* bare (111) face of platinum, tetrakis(dimethylamido)hafnium adsorbed on a full inhibitor layer of aniline (bound by aniline → aniline*; 1.8 per nm²), slab cell with a surface area of 1.67 nm²: transition-state theory on optB88-vdW//r²SCAN+rVV10 (remark: not checked against measurements; with estimated vibrations) Arrhenius activation energy of molecular desorption (250 °C) 1.31 eV, log10 of the rate constant of molecular desorption in s⁻¹ (150 °C) 7.3, log10 of the rate constant of molecular desorption in s⁻¹ (250 °C) 10.3, log10 of the rate constant of molecular desorption in s⁻¹ (350 °C) 12.3
* amorphous SiO2 film surface with an areal OH density of 4.1/nm², MoO2Cl2 adsorbed on a full inhibitor layer of (3-aminopropyl)triethoxysilane (bound by APTES + H* → SiC7H18NO2* + C2H6O; 1.4 per nm²), less one molecule per cell,, slab cell with a surface area of 1.45 nm²: transition-state theory on HSE06-D3(BJ)//r²SCAN+rVV10 (remark: not checked against measurements; one patch of a glass that a learned potential made; the slab has a lower form; with estimated vibrations) Arrhenius activation energy of molecular desorption (400 °C) 1.17 eV, log10 of the rate constant of molecular desorption in s⁻¹ (250 °C) 6.7, log10 of the rate constant of molecular desorption in s⁻¹ (400 °C) 9.2, log10 of the rate constant of molecular desorption in s⁻¹ (550 °C) 10.8
* bare TiN(100), tetrakis(dimethylamido)zirconium adsorbed on a full inhibitor layer of aniline (bound by aniline → C6H6N* + ½ H2; 4.5 per nm²), less one molecule per cell,, 1.78 nm² cell: transition-state theory on optB88-vdW//r²SCAN+rVV10 (remark: not checked against measurements; with estimated vibrations) Arrhenius activation energy of molecular desorption (250 °C) 0.88 eV, log10 of the rate constant of molecular desorption in s⁻¹ (150 °C) 8.5, log10 of the rate constant of molecular desorption in s⁻¹ (250 °C) 10.5, log10 of the rate constant of molecular desorption in s⁻¹ (350 °C) 11.9
* bare Mo(110), bis(tert-butylimido)bis(dimethylamido)molybdenum adsorbed on a full inhibitor layer of aniline (bound by aniline → C6H6N* + ½ H2; 2.6 per nm²), less one molecule per cell,, 1.54 nm² cell: transition-state theory on rev-vdW-DF2//r²SCAN+rVV10 (remark: not checked against measurements; with estimated vibrations) Arrhenius activation energy of molecular desorption (250 °C) 0.79 eV, log10 of the rate constant of molecular desorption in s⁻¹ (150 °C) 10.2, log10 of the rate constant of molecular desorption in s⁻¹ (250 °C) 12.1
* amorphous InGaZnO4 film surface with an areal OH density of 6.9/nm², HfCl4 adsorbed on a full inhibitor layer of aniline (bound by aniline + OH* → C6H6N* + H2O; 4.3 per nm²), slab cell with a surface area of 1.16 nm²: transition-state theory on r²SCAN+rVV10 (remark: not checked against measurements; one patch of a glass that a learned potential made; the slab has a lower form; with estimated vibrations) Arrhenius activation energy of molecular desorption (250 °C) 0.45 eV, log10 of the prefactor of molecular desorption in s⁻¹ (250 °C) 16.5, log10 of the rate constant of molecular desorption in s⁻¹ (150 °C) 11.1, log10 of the rate constant of molecular desorption in s⁻¹ (250 °C) 12.1, log10 of the rate constant of molecular desorption in s⁻¹ (350 °C) 12.8
* Ru(0001) + (2×2)-O_hcp at θ = 1/4, RuO4 adsorbed, slab cell with a surface area of 1.01 nm²: transition-state theory on rev-vdW-DF2//r²SCAN+rVV10 (remark: not checked against measurements; a lower, reacted state exists) Arrhenius activation energy of molecular desorption (250 °C) 3.05 eV, log10 of the rate constant of molecular desorption in s⁻¹ (150 °C) -19.3, log10 of the rate constant of molecular desorption in s⁻¹ (250 °C) -12.3, log10 of the rate constant of molecular desorption in s⁻¹ (350 °C) -7.6, log10 of the rate constant of molecular desorption in s⁻¹ (450 °C) -4.2
* bare (110) face of tungsten, bis(cyclopentadienyl)dimethylhafnium adsorbed on a full inhibitor layer of trimethoxy(propyl)silane (bound by Si(nPr)(OMe)3 → SiC5H13O2* + CH2O* + ½ H2; 2.0 per nm²), less one molecule per cell,, slab cell with a surface area of 1.48 nm²: transition-state theory on rev-vdW-DF2//r²SCAN+rVV10 (remark: not checked against measurements; the reference layer relaxed to a lower form; with estimated vibrations) Arrhenius activation energy of molecular desorption (250 °C) 1.74 eV, log10 of the rate constant of molecular desorption in s⁻¹ (150 °C) 0.2, log10 of the rate constant of molecular desorption in s⁻¹ (250 °C) 4.1, log10 of the rate constant of molecular desorption in s⁻¹ (350 °C) 6.8
* bare (111) face of copper, HfCl4 adsorbed on a full inhibitor layer of ethanol (bound by EtOH → C2H5O* + ½ H2; 4.7 per nm²), less one molecule per cell,, slab cell with a surface area of 1.48 nm²: transition-state theory on rev-vdW-DF2//r²SCAN+rVV10 (remark: not checked against measurements; includes a rearrangement of the surface; the inhibitors move aside, over an unknown barrier; with estimated vibrations) Arrhenius activation energy of molecular desorption (250 °C) 2.05 eV, log10 of the rate constant of molecular desorption in s⁻¹ (150 °C) -7.6, log10 of the rate constant of molecular desorption in s⁻¹ (250 °C) -2.9, log10 of the rate constant of molecular desorption in s⁻¹ (350 °C) 0.3
* amorphous Si3N4 surface with 4.3 NH2 nm⁻² and 4.3 NH nm⁻², Ge2H6 adsorbed, slab cell with a surface area of 1.16 nm²: transition-state theory on optB88-vdW//r²SCAN+rVV10 (remark: not checked against measurements; one patch of a glass that a learned potential made; the slab has a lower form) Arrhenius activation energy of molecular desorption (250 °C) 0.44 eV, log10 of the rate constant of molecular desorption in s⁻¹ (150 °C) 10.7, log10 of the rate constant of molecular desorption in s⁻¹ (250 °C) 11.7, log10 of the rate constant of molecular desorption in s⁻¹ (350 °C) 12.4, log10 of the rate constant of molecular desorption in s⁻¹ (450 °C) 12.9
* hydroxylated m-ZrO2(-111) with 4.5 × 10¹⁴ bridging OH/cm², bis(ethylcyclopentadienyl)ruthenium adsorbed on a full inhibitor layer of butylphosphonic acid (bound by BuPO3H2 + OH* → PC4H10O3* + H2O; 4.5 per nm²), slab cell with a surface area of 1.33 nm²: transition-state theory on ωB97M-V//r²SCAN+rVV10 (remark: not checked against measurements; the reference layer relaxed to a lower form; with estimated vibrations) Arrhenius activation energy of molecular desorption (250 °C) 0.86 eV, log10 of the rate constant of molecular desorption in s⁻¹ (150 °C) 7.9, log10 of the rate constant of molecular desorption in s⁻¹ (250 °C) 9.9, log10 of the rate constant of molecular desorption in s⁻¹ (350 °C) 11.2
* amorphous Al2O3 film surface with an areal OH density of 7.2/nm², MoCl5 adsorbed on a full inhibitor layer of HCOOH (bound by HCOOH + OH* → CHO2* + H2O; 4.5 per nm²), less one molecule per cell,, slab cell with a surface area of 1.11 nm²: transition-state theory on optB88-vdW//r²SCAN+rVV10 (remark: not checked against measurements; one patch of a glass that a learned potential made; the slab has a lower form; with estimated vibrations) Arrhenius activation energy of molecular desorption (400 °C) 1.56 eV, log10 of the rate constant of molecular desorption in s⁻¹ (250 °C) 2.4, log10 of the rate constant of molecular desorption in s⁻¹ (400 °C) 5.8, log10 of the rate constant of molecular desorption in s⁻¹ (550 °C) 7.9
* amorphous HfO2 film surface with an areal OH density of 6.7/nm², H2O adsorbed on a full inhibitor layer of methanesulfonic acid (bound by MeSO3H + OH* → CH3SO3* + H2O; 4.2 per nm²), slab cell with a surface area of 1.19 nm²: transition-state theory on r²SCAN+rVV10 (remark: this method missed its lab check on layers' densities and losses; one patch of a glass that a learned potential made) Arrhenius activation energy of molecular desorption (250 °C) 0.90 eV, log10 of the prefactor of molecular desorption in s⁻¹ (250 °C) 16.6, log10 of the rate constant of molecular desorption in s⁻¹ (150 °C) 5.8, log10 of the rate constant of molecular desorption in s⁻¹ (250 °C) 7.9, log10 of the rate constant of molecular desorption in s⁻¹ (350 °C) 9.3, log10 of the rate constant of molecular desorption in s⁻¹ (450 °C) 10.2
* silicon (100) surface, 2×1 dimer reconstruction, with one hydrogen atom on each dimer atom, HfCl4 adsorbed on a full inhibitor layer of butylphosphonic acid (bound by BuPO3H2 + H* → PC4H10O3* + H2; 5.1 per nm²), less one molecule per cell,, slab cell with a surface area of 1.18 nm²: transition-state theory on rev-vdW-DF2//r²SCAN+rVV10 (remark: not checked against measurements; with estimated vibrations) Arrhenius activation energy of molecular desorption (250 °C) 0.71 eV, log10 of the rate constant of molecular desorption in s⁻¹ (150 °C) 8.9, log10 of the rate constant of molecular desorption in s⁻¹ (250 °C) 10.5, log10 of the rate constant of molecular desorption in s⁻¹ (350 °C) 11.6
* (3 NH2 + 1 NH3) per 4 top Al atoms on AlN(0001), (1-ethyl-1,4-cyclohexadiene)(ethylbenzene)ruthenium adsorbed, slab cell with a surface area of 1.00 nm²: transition-state theory on ωB97M-V//r²SCAN+rVV10 (remark: not checked against measurements; crowded by its periodic images; the polar slab has an unscreened field) Arrhenius activation energy of molecular desorption (250 °C) 0.94 eV, log10 of the rate constant of molecular desorption in s⁻¹ (150 °C) 7.0, log10 of the rate constant of molecular desorption in s⁻¹ (250 °C) 9.2, log10 of the rate constant of molecular desorption in s⁻¹ (350 °C) 10.6, log10 of the rate constant of molecular desorption in s⁻¹ (450 °C) 11.6
* amorphous WO3 slab with a surface OH density of 4.1 per nm², modeling the native oxide on tungsten, MoO2Cl2 adsorbed on a full inhibitor layer of butanethiol (bound by BuSH + OH* → C4H9S* + H2O; 4.1 per nm²), slab cell with a surface area of 1.46 nm²: transition-state theory on HSE06-D3(BJ)//r²SCAN+rVV10 (remark: not checked against measurements; one patch of a glass that a learned potential made; with estimated vibrations) Arrhenius activation energy of molecular desorption (400 °C) 0.84 eV, log10 of the rate constant of molecular desorption in s⁻¹ (250 °C) 9.6, log10 of the rate constant of molecular desorption in s⁻¹ (400 °C) 11.4, log10 of the rate constant of molecular desorption in s⁻¹ (550 °C) 12.6